Compound	Case	Functional	Remark	Result
NiSi(010) slab with one Pt atom substituted at the Si site 5.0 Å below its Ni/Si-terminated surface	lattice parameters b < a < c	rev-vdW-DF2	this method missed its lab check on pure metals	substitution energy of Pt for Si relative to bulk Pt and bulk Si 1.52 eV
Mg in place of one Cu atom 1.2 Å below the Cu(110) surface	-	BEEF-vdW on rescaled rev-vdW-DF2 geometries	the same calculation in rev-vdW-DF2 missed its lab check on pure metals	substitution energy of Mg for Cu relative to bulk Mg and bulk Cu -0.25 eV; energy of segregation from the corresponding site 3.7 Å deep to this site (negative if favorable) -0.13 eV
MnP-type RhSi(011) slab in which one Rh atom 3.3 Å below the Si-terminated surface is replaced by Pt	lattice parameters b < a < c	r²SCAN+rVV10 on rescaled rev-vdW-DF2 geometries	the same calculation in rev-vdW-DF2 missed its lab check on pure metals	substitution energy of Pt for Rh relative to bulk Pt and bulk Rh 0.11 eV
I_Al defect 4.7 Å below the Al(111) surface	-	rev-vdW-DF2	this method missed its lab check on pure metals	ΔE for host + HI(g) → host with I replacing one Al + ½ H2(g) + Al(s) 2.10 eV
RuAl(110) slab with one N atom substituted at the Ru site 4.2 Å below its Al/Ru-terminated surface	optimized geometry has N off its nominal site	r²SCAN+rVV10 on rescaled rev-vdW-DF2 geometries	the same calculation in rev-vdW-DF2 missed its lab check on pure metals; the slab may have a lower magnetic state	energy change on replacing one ruthenium atom with nitrogen drawn from gaseous NH3 less 3/2 H2, the removed atom going to solid ruthenium 2.95 eV
IrAl(110) slab with one O atom substituted at the Ir site 4.4 Å below its Al/Ir-terminated surface	optimized geometry has O off its nominal site	BEEF-vdW on rescaled rev-vdW-DF2 geometries	the same calculation in rev-vdW-DF2 missed its lab check on pure metals	E_f(O_Ir) referenced to H2O(g) − H2(g) and solid Ir 2.57 eV
As in place of one N atom 4.8 Å below the N-terminated ε-TaN(10-11) surface	-	r²SCAN+rVV10 on rescaled rev-vdW-DF2 geometries	the same calculation in rev-vdW-DF2 missed its lab check on pure metals	substitution energy (As taken from gaseous AsH3 minus 3/2 H2, N returned to gaseous NH3 minus 3/2 H2) 4.83 eV
substitutional P at a top-layer Si site of the Si-terminated CoSi2(111) surface	-	r²SCAN+rVV10 on rescaled rev-vdW-DF2 geometries	the same calculation in rev-vdW-DF2 missed its lab check on pure metals; the thin clean slab is slightly more stable with its upper planes slid	energy change on replacing one silicon atom with phosphorus drawn from gaseous PH3 less 3/2 H2, the removed atom going to solid silicon -0.93 eV; energy of segregation from the corresponding site 6.1 Å deep to this site (negative if favorable) -0.79 eV
TiAl(110) (γ phase, Al termination) with As on one top-plane Al site	indices in the basis of the four-atom cell's lattice vectors	BEEF-vdW on rescaled rev-vdW-DF2 geometries	the same calculation in rev-vdW-DF2 missed its lab check on pure metals	energy change on replacing one aluminum atom with arsenic drawn from gaseous AsH3 less 3/2 H2, the removed atom going to solid aluminum -1.82 eV; energy of segregation from the corresponding site 5.5 Å deep to this site (negative if favorable) -0.98 eV
Zn-doped stepped Ru(10-15) (one dopant atom on the Ru site 0.8 Å below the surface)	-	r²SCAN+rVV10 on rescaled rev-vdW-DF2 geometries	the same calculation in rev-vdW-DF2 missed its lab check on pure metals	substitution energy of Zn for Ru relative to bulk Zn and bulk Ru -0.68 eV; energy of segregation from the corresponding site 3.9 Å deep to this site (negative if favorable) -1.02 eV
Ti(0001) with one top-layer Ti atom replaced by Mg	-	rev-vdW-DF2	this method missed its lab check on pure metals; magnetic, but relaxed without spin; run without spin, though it may be magnetic	substitution energy of Mg for Ti relative to bulk Mg and bulk Ti -0.45 eV
Ni_Ta defect 4.6 Å below the Ta(110) surface	-	r²SCAN+rVV10 on rescaled rev-vdW-DF2 geometries	the same calculation in rev-vdW-DF2 missed its lab check on pure metals	energy change on replacing one Ta with Ni (solid Ta and ferromagnetic solid Ni reservoirs) 0.11 eV
Ge_Mo defect 2.5 Å below the Mo(111) surface	-	RPBE on rescaled rev-vdW-DF2 geometries	the same calculation in rev-vdW-DF2 missed its lab check on pure metals	substitution energy of Ge for Mo relative to bulk Ge and bulk Mo 0.59 eV; energy of segregation from the corresponding site 5.2 Å deep to this site (negative if favorable) 0.12 eV
Si-terminated NiSi2(111) with one Ni atom 3.8 Å below the surface replaced by Sn	-	BEEF-vdW on rescaled rev-vdW-DF2 geometries	the same calculation in rev-vdW-DF2 missed its lab check on pure metals; metastable, as a structure with a displaced host atom lies over 1 eV lower	substitution energy (Sn taken from solid α-Sn, Ni returned to ferromagnetic solid Ni) 4.92 eV
C in place of one Al atom in the top plane of the Al/Rh-terminated RhAl(110) surface	C relaxes off the site	r²SCAN+rVV10 on rescaled rev-vdW-DF2 geometries	the same calculation in rev-vdW-DF2 missed its lab check on pure metals	formation energy of substitutional C at the Al site with respect to CH4(g) − 2 H2(g) and Al(s) 5.72 eV; energy of segregation from the corresponding site 4.3 Å deep to this site (negative if favorable) -1.16 eV
substitutional Mg atom in the topmost atomic layer of the stepped Ir(211) surface	-	r²SCAN+rVV10 on rescaled rev-vdW-DF2 geometries	the same calculation in rev-vdW-DF2 missed its lab check on pure metals	substitution energy of Mg for Ir relative to bulk Mg and bulk Ir -2.07 eV; energy of segregation from the corresponding site 4.6 Å deep to this site (negative if favorable) -1.44 eV
Br in place of one Mo atom 1.5 Å below the Si-terminated Mo3Si(110) surface	Br relaxes off the site	BEEF-vdW on rescaled rev-vdW-DF2 geometries	the same calculation in rev-vdW-DF2 missed its lab check on pure metals; metastable, as the impurity lies lower away from the site	ΔE for host + HBr(g) → host with Br replacing one Mo + ½ H2(g) + Mo(s) 2.09 eV; energy of segregation from the corresponding site 4.1 Å deep to this site (negative if favorable) -2.86 eV
Al-terminated θ-CuAl2(001) with one Cu atom 3.5 Å below the surface replaced by H	H sits at the side of the vacancy, whose formation is included	r²SCAN+rVV10 on rescaled rev-vdW-DF2 geometries	the same calculation in rev-vdW-DF2 missed its lab check on pure metals	substitution energy (H taken from gaseous ½ H2, Cu returned to solid Cu) 1.55 eV
Si-terminated ZrSi2(021) slab with C substituted at one Si site 5.6 Å below the surface	axes c < a < b	BEEF-vdW on rescaled rev-vdW-DF2 geometries	the same calculation in rev-vdW-DF2 missed its lab check on pure metals	formation energy of substitutional C at the Si site with respect to CH4(g) − 2 H2(g) and Si(s) 3.03 eV
B in place of one Ti atom 5.1 Å below the Si/Ti-terminated Ti5Si3(0001) surface	B relaxes off the site	rev-vdW-DF2	this method missed its lab check on pure metals	energy change on replacing one titanium atom with boron drawn from gaseous BH3 less 3/2 H2, the removed atom going to solid titanium 1.96 eV
Pt in place of one Si atom 4.4 Å below the Si-terminated C54-TiSi2(111) surface	axes a < b < c	BEEF-vdW on rescaled rev-vdW-DF2 geometries	the same calculation in rev-vdW-DF2 missed its lab check on pure metals; the clean surface is partly reconstructed	substitution energy of Pt for Si relative to bulk Pt and bulk Si 0.42 eV
Mo_Pd defect 2.3 Å below the Pd(111) surface	-	r²SCAN+rVV10 on rescaled rev-vdW-DF2 geometries	the same calculation in rev-vdW-DF2 missed its lab check on pure metals	substitution energy of Mo for Pd relative to bulk Mo and bulk Pd -1.42 eV; energy of segregation from the corresponding site 4.5 Å deep to this site (negative if favorable) -0.19 eV
single B-for-Mo substitution 0.1 Å deep in the Mo/Si-terminated (110) slab of tetragonal MoSi2	optimized geometry has B off its nominal site	rev-vdW-DF2	this method missed its lab check on pure metals	energy change on replacing one molybdenum atom with boron drawn from gaseous BH3 less 3/2 H2, the removed atom going to solid molybdenum 1.27 eV
W(110) with one top-layer W atom replaced by S	optimized geometry has S off its nominal site	RPBE on rescaled rev-vdW-DF2 geometries	the same calculation in rev-vdW-DF2 missed its lab check on pure metals; metastable, as the impurity lies lower away from the site	E_f(S_W) referenced to H2S(g) − H2(g) and solid W -1.11 eV; energy of segregation from the corresponding site 4.4 Å deep to this site (negative if favorable) -3.89 eV